Simulation summary

r²SCAN gives gallium oxide (Ga₂O₃) (C2/m, #12) (β-Ga2O3 type, a > c > b, monoclinic angle 104°, [101̄] tension, other stress components relaxed) (remark: on a k-mesh that may miss the band edges) a calculated Eg at 0% strain in tension of 2.96 eV, a calculated Eg at 1% strain in tension of 2.91 eV, a calculated Eg at 2.5% strain in tension of 2.82 eV, a calculated Eg at 5% strain in tension of 2.68 eV, a calculated Eg at 7.5% strain in tension of 2.53 eV and a calculated Eg at 8.8% strain in tension of 2.46 eV.

r²SCAN gives a regular Si-N bond near the interface of nitrided SiO2 on Si(001) (1.5 Å into the amorphous SiO2 from interface 1, total charge 0, reaction: Si-N + H2 → Si-H + H-N) (remark: one path at one site in one model; may include a change elsewhere in the stack; the reactants have a lower arrangement; only H's modes are counted; not checked against measurements) a zero-point vibrational energy (ZPVE) correction to the forward barrier height, with H of 0.008 eV, a zero-point energy contribution to the forward reaction barrier for deuterium of 0.006 eV, a ZPE correction to the reverse activation energy (H) of -0.160 eV, a ΔE_ZPE,rev (D) of -0.113 eV, a ZPE(final state) − ZPE(initial state), H isotope of 0.168 eV and a ZPE(final state) − ZPE(initial state), D isotope of 0.119 eV.

PBE0-D3(BJ)//ωB97X-D3(BJ) gives gaseous Hf(OMe)4(NCMe) (name: (acetonitrile)tetramethoxohafnium) (remark: not checked against measurements) a vertical ionization energy of 8.40 eV, an adiabatic ionization energy (AIE) of 7.72 eV, an adiabatic electron affinity Eea of 0.39 eV and a vertical detachment energy (VDE) of the anion of 2.25 eV.

HSE06//r2SCAN+rVV10 predicts that the reaction O(surface) + 2 HCl(g) → 2 Cl(surface) + H2O(g) on initially bare α-Al2O3(0001), after replacing 0.7 O per nm² by 2 Cl each (1.37 nm² cell) (remark: not checked against measurements) has a mean ΔE_rxn from zero up to this coverage of -1.67 eV.

rev-vdW-DF2 predicts that a substitutional Sn impurity at a lattice site 3.9 Å beneath the (100) surface of Pd (remark: this method missed its lab check on pure metals) has an impurity formation energy E_form for Sn in place of Pd, relative to the elemental solids α-Sn and Pd of -2.24 eV.

r2SCAN+rVV10 gives P42/nmc tetragonal ZrO₂, Sr on 6.25% of cation sites, compensating O vacancies on 3.12% of O sites (in-plane lattice fixed to the polar phase's (111) plane at -2% biaxial strain, most stable orientation of this phase, one Zr₃₀Sr₂O₆₂ special quasirandom structure) (remark: the tetragonal cell is distorted, and is tetragonal only on average) an effective coordination of Sr atoms of 7.8, a d_mean(Sr), bond length of 2.452 Å, an effective coordination of Zr atoms of 6.7, a d_mean(Zr), bond length of 2.147 Å, an effective coordination of O atoms of 3.4 and a d_mean(O), bond length of 2.157 Å.

transition-state theory on HSE06-D3(BJ)//r2SCAN+rVV10 gives the reaction RuCpEt(CO)2 → RuC9H10O2* (in which the surface's Si-N bond parts; RuCpEt(CO)2 = dicarbonyl(cyclopentadienyl)(ethyl)ruthenium) at a full inhibitor layer of acetylacetone (enol) (bound by Hacac + NH2* → C5H7O2* + NH3; 3.4 per nm²), less one molecule per cell, on amorphous Si3N4 with 4.3 NH2 and 4.3 NH per nm² (1.16 nm² cell, gas at 10 Pa) (remark: not checked against measurements; its edge-sharing tetrahedra may be unusually reactive; one patch of a glass that a learned potential made; the product can fall back, so it assumes a further step that takes 1 s; the slab has a lower form; with estimated vibrations) a log10 of the net turnover frequency in s⁻¹ at 150 °C, neglecting competing reactions of -26.7, a log10 of the net turnover frequency in s⁻¹ at 250 °C, neglecting competing reactions of -24.6 and a log10 of the net turnover frequency in s⁻¹ at 350 °C, neglecting competing reactions of -23.1.

r²SCAN predicts that an O atom (bonded to 2 Ga and 1 Zn; 3.70 Å from the defect) at interstitial H (charge -1; as a hydroxyl; nearest metals Zn at 2.6 Å, In at 2.7 Å, In at 2.7 Å, Ga at 3.0 Å and Ga at 3.3 Å) in low-density amorphous structure of InGaZnO₄ at 5.24 grams per cubic centimetre (remark: such values missed their lab check; a learned potential made the glass; metals trap two of the electrons, and in HSE06 such forms are almost never as stable as charge +1; includes a lasting rearrangement of the glass) has a ¹⁷O QCC (C_Q) of 5.77 MHz and an electric field gradient asymmetry parameter of 0.43.